DFT results

Compound  Symmetry  Case  Theory  Remark  Result
hydrogen-terminated silicon (111) with one hydrogen atom on every surface atom  -  band of the bend of SiH bonded to three Si (6 modes per cell) at the reacting site after the step Si-H* + MoO2Cl2 → Si-MoO2Cl* + HCl, in-plane cell area of 1.2 nm²  r2SCAN+rVV10  the product may have lower forms  harmonic wavenumber (intensity-weighted mean) 627 cm-1; harmonic wavenumber with D in place of H 467 cm-1
α-quartz silicon(IV) oxide  P3221, #154  B at the Si position next to a vacant O site, charge +1, C1 symmetry, local vibrational mode: the 3rd highest of 4, in a phonon gap  DFT (r2SCAN)  its lab check passed, but had no case like this  harmonic wavenumber 931 cm-1; harmonic wavenumber (¹⁰B in place of ¹¹B at the defect's B) 938 cm-1